Calculations on Si on Mg's site in MgSiAsP [Cc] with DFT-HSE06 yield an ε(1+/2+) − E$_v$ of 1.29 eV, an E$_c$ − ε(1+/2+) of 0.58 eV, an ε(0/1+) − E$_v$ of 1.52 eV and an E$_c$ − ε(0/1+) of 0.35 eV.